DFT results

formula & case & functional & remark & result \\
\hline
S substituting for Si at the Σ5 (310)[001] symmetric tilt grain boundary in fluorite CoSi2 & GB solute coverage = 1.12 atoms nm⁻² & LAK + Landauer transport & the same calculation in r2SCAN missed its lab check on pure metals' clean boundaries; a lower structure may exist; may not be converged & specific resistance added to the clean boundary's 0.28 fΩ m²; specific resistance 2.75 fΩ m²; mean electron reflection probability 68.4 %; Landauer conductance per area 0.2486 ×10¹⁵ S/m² \\
surface dissociation step SiHF3* + * → SiHF2* + F* on Co/Si-terminated CoSi(100) & - & rev-vdW-DF2 & - & Si-F distance in the transition state (breaking bond) 2.37 Å; magnitude of the transition state's imaginary frequency (rigid slab) 34 cm-1; net Bader charge on the adsorbate in the transition state -0.72 e; zero-point correction to the forward barrier -0.03 eV \\